Calculated properties

Q: What does PBEsol give for substitutional Al on the Hg site (Al_Hg) in ordered Cd₀.₅Hg₀.₅Te (P3m1, no. 156) (1/9 substitution)?
A: The calculated gap between filled and empty levels is 0.000 eV.

Q: What does r2SCAN give for substitutional Y on the Hf site (Y_Hf) (6-fold site) in Hf₂S₂SeTe (P3m1, no. 156) (1/8 substitution)?
A: The density of states within about 0.4 eV of the Fermi level is 0.205 states/eV per atom.

Task: estimate the LDA result for the (010) surface of Fe3Co (Immm) (4.0 Å film) (remark: doubtful: it includes the strain energy of another functional's geometry).
Answer: surface energy 2.97 J/m²

Task: estimate the LDA result for the (111) surface of LuGa3 (Pm-3m) (9.6 Å film).
Answer: work function 4.31 eV

Q: What does PBEsol give for the (100) surface plane of anatase TiO₂ (3.8 Å thick)?
A: The electron affinity is 4.87 eV.
In the lab, TiO2 (anatase, I41/amd) shows an electron affinity of 3.9 eV.

Task: estimate the PBEsol result for the (0001) surface plane of β-Si₃N₄ (5.8 Å thick).
Answer: ionization potential 6.24 eV

Task: estimate the AM05 result for TlSrI3 (Cmcm).
Answer: volume 41.8 Å³ per atom

Task: estimate the r²SCAN+D3(BJ) result for substitutional B on the Si site (B_Si) in SiO₂ (I4/mcm, no. 140) (1/8 substitution).
Answer: net spin moment of the cell 1 μB and largest spin moment on one atom 0.198 μB

Task: estimate the rev-vdW-DF2 result for a nanosheet of BN (P6̄m2, no. 187) (1-layer).
Answer: formation energy -1.30 eV per atom

Q: What does SCAN give for substitutional Zn on the Be site (Zn_Be) (13-fold site) in CdBe₄Au₃ (R3, no. 146) (25% Zn doping)?
A: The density of states within about 0.4 eV of the Fermi level is 0.192 states/eV per atom.

Q: What does PET-OMAD-S (machine-learned potential) give for In₂GaAl₂P₅ (Cm, no. 8)?
A: The bulk modulus is 74 GPa.

Q: What does r2SCAN give for a thin (001)-oriented layer of CaBi₂ (around 9 Å in thickness) (remark: doubtful)?
A: The density of states within about 0.2 eV of the Fermi level is 0.416 states/eV per atom.